First-principles data

monoclinic Br$_{4}$Cl$_{2}$LaSc in Pm, -1.5% uniaxial strain along [001] by DFT-PBEsol => E$_{strain}$ 0.195 meV/atom, uniaxial stress σ (positive in tension) -0.151 GPa
orthorhombic GeO$_{4}$Sn in Cmmm, +5.4% shear strain between [001] and [010] by MACE-MPA-0 (machine-learned potential) => E$_{strain}$ 8.194 meV/atom, shear stress 4.345 GPa
trigonal Mo$_{2}$S$_{5}$Se$_{3}$W$_{2}$ in P3m1, +3.6% biaxial strain in the (0001) plane by PET-MAD-S 1.6+D3(BJ) (machine-learned potential) => E$_{strain}$ 38.13 meV/atom, direction-averaged in-plane stress σ$_{ip}$ (positive for tension) 8.365 GPa
Ge3C in P63mc, +0.75% biaxial strain in the (0001) plane by MACE-MPA-0 (machine-learned potential) => E$_{strain}$ 1.089 meV/atom, direction-averaged in-plane stress σ$_{ip}$ (positive for tension) 1.360 GPa
monoclinic O$_{6}$Si$_{2}$Ti in C2, +0.75% biaxial strain in the (001) plane by rigid-ion Morse (force field) => E$_{strain}$ 0.345 meV/atom, direction-averaged in-plane stress σ$_{ip}$ (positive for tension) 0.504 GPa
Cu2ZnHfSe4 in I-4, -1% uniaxial strain along [001] by MACE-MPA-0 (machine-learned potential) => E$_{strain}$ 0.236 meV/atom, uniaxial stress σ (positive in tension) -0.316 GPa
auricupride (AuCu$_{3}$), +1.6% biaxial strain in the (001) plane by EAM (force field) => E$_{strain}$ 2.904 meV/atom, direction-averaged in-plane stress σ$_{ip}$ (positive for tension) 2.111 GPa
CuPt-ordered AlInP$_{2}$ in R3m, -3.6% biaxial strain in the (0001) plane by GFN1-xTB (tight binding) => E$_{strain}$ 27.46 meV/atom, direction-averaged in-plane stress σ$_{ip}$ (positive for tension) -5.358 GPa
trigonal MoS$_{3}$TeW in P3m1, -3% biaxial strain in the (0001) plane by DFT (LDA) => E$_{strain}$ 31.13 meV/atom, direction-averaged in-plane stress σ$_{ip}$ (positive for tension) -9.187 GPa
1T-hafnium diselenide in P-3m1, +2% biaxial strain in the (0001) plane by DFT (LDA) => E$_{strain}$ 8.618 meV/atom, direction-averaged in-plane stress σ$_{ip}$ (positive for tension) 2.856 GPa
HfZrO4 in Pmmn, -0.8% biaxial strain in the (001) plane by MACE-MPA-0 (machine-learned potential) => E$_{strain}$ 2.504 meV/atom, direction-averaged in-plane stress σ$_{ip}$ (positive for tension) -4.398 GPa
tetragonal BaCuRuAs$_{2}$ (barium copper ruthenium arsenide) in I-4m2, +1.5% biaxial strain in the (001) plane, other dimensions held by DFT-r2SCAN (remark: doubtful) => E$_{strain}$ 4.624 meV/atom
monoclinic CGe$_{3}$Si$_{3}$Sn in Cm, +1.2% uniaxial strain along [001] by GFN1-xTB (tight binding) => E$_{strain}$ 0.926 meV/atom, uniaxial stress σ (positive in tension) 1.175 GPa
monoclinic Sn$_{2}$Si$_{3}$ (tin silicide) in C2/m, +1.2% shear strain between [001] and [010] by DFT-r2SCAN => E$_{strain}$ 0.623 meV/atom, shear stress 0.657 GPa
orthorhombic CdHgSe$_{2}$Te$_{2}$Zn$_{2}$ in Cmm2, +4.5% shear strain between [010] and [100] by DFT-PBE => E$_{strain}$ 2.062 meV/atom, shear stress 0.498 GPa
tetragonal aluminum arsenate in I-4, +1.6% biaxial strain in the (001) plane by MACE-MPA-0+D3(BJ) (machine-learned potential) => E$_{strain}$ 0.809 meV/atom, direction-averaged in-plane stress σ$_{ip}$ (positive for tension) 0.496 GPa
indium monosulfide, two-dimensional crystal, -0.75% biaxial strain in its plane by DFT-PBEsol => E$_{strain}$ 1.000 meV/atom, mean in-plane 2D stress (positive = tensile) -0.629 N/m
hexagonal WMoS$_{4}$ (tungsten molybdenum sulfide) in P-6m2, +1.5% biaxial strain in the (0001) plane by PET-OMat-S+D3(BJ) (machine-learned potential) => E$_{strain}$ 6.469 meV/atom, direction-averaged in-plane stress σ$_{ip}$ (positive for tension) 3.858 GPa
hexagonal AlC$_{4}$SiW$_{6}$ in P-6m2, -1% uniaxial strain along [1-100] by MACE-MPA-0 (machine-learned potential) => E$_{strain}$ 0.919 meV/atom, uniaxial stress σ (positive in tension) -2.481 GPa
orthorhombic Ni$_{2}$CuSn intermetallic in Ama2, +2.4% biaxial strain in the (001) plane by PET-MAD-S 1.6 (machine-learned potential) => E$_{strain}$ 11.98 meV/atom, direction-averaged in-plane stress σ$_{ip}$ (positive for tension) 6.059 GPa
cubic BaO$_{6}$SnSrZr in F-43m, +2.4% biaxial strain in the (001) plane by DFT-PBEsol => E$_{strain}$ 15.87 meV/atom, direction-averaged in-plane stress σ$_{ip}$ (positive for tension) 7.321 GPa
orthorhombic AuAg$_{3}$ intermetallic in Cmmm, +2.4% shear strain between [010] and [100] by MACE-MPA-0 (machine-learned potential) => E$_{strain}$ 1.307 meV/atom, shear stress 0.973 GPa
tetragonal Cu$_{4}$InAu$_{3}$Sn$_{4}$ intermetallic in P4mm, +1.6% biaxial strain in the (001) plane by PET-OMAD-S (machine-learned potential) => E$_{strain}$ 2.815 meV/atom, direction-averaged in-plane stress σ$_{ip}$ (positive for tension) 1.465 GPa
FeB-type titanium monosilicide in Pnma, +1.5% biaxial strain in the (010) plane by MACE-MPA-0 (machine-learned potential) => E$_{strain}$ 5.089 meV/atom, direction-averaged in-plane stress σ$_{ip}$ (positive for tension) 3.573 GPa
Hg7ZnSe3Te5 in R3m, +2.25% biaxial strain in the (0001) plane by DFT-r2SCAN => E$_{strain}$ 7.455 meV/atom, direction-averaged in-plane stress σ$_{ip}$ (positive for tension) 1.618 GPa
orthorhombic TiW intermetallic in Cmmm, -2% biaxial strain in the (001) plane by MACE-MPA-0 (machine-learned potential) => E$_{strain}$ 14.22 meV/atom, direction-averaged in-plane stress σ$_{ip}$ (positive for tension) -7.427 GPa
CuAu-I-type AsGa$_{2}$Sb, -2.4% biaxial strain in the (001) plane by DFT-r2SCAN => E$_{strain}$ 10.31 meV/atom, direction-averaged in-plane stress σ$_{ip}$ (positive for tension) -2.765 GPa
monoclinic BST50 in Pm, +3% uniaxial strain along [100] by DFT-PBE => E$_{strain}$ 1.205 meV/atom, uniaxial stress σ (positive in tension) 1.053 GPa
NbSiC2 in P3m1, +0.75% uniaxial strain along [1-100] by CHGNet 0.3.0 (machine-learned potential) => E$_{strain}$ -0.015 meV/atom, uniaxial stress σ (positive in tension) 1.027 GPa
C15 yttrium dialuminide, +0.5% biaxial strain in the (001) plane by PET-OMAD-S (machine-learned potential) => E$_{strain}$ 0.515 meV/atom, direction-averaged in-plane stress σ$_{ip}$ (positive for tension) 0.832 GPa
beta-manganese dioxide in P4$_{2}$/mnm, -0.5% biaxial strain in the (100) plane by MACE-MPA-0 (machine-learned potential) => E$_{strain}$ 0.356 meV/atom, direction-averaged in-plane stress σ$_{ip}$ (positive for tension) -1.151 GPa
trigonal Mg$_{2}$CdZnO$_{4}$ (magnesium cadmium zinc oxide) in P3m1, +2% biaxial strain in the (11-20) plane, other dimensions held by DFT-PBEsol => E$_{strain}$ 8.243 meV/atom, direction-averaged in-plane stress σ$_{ip}$ (positive for tension) 4.954 GPa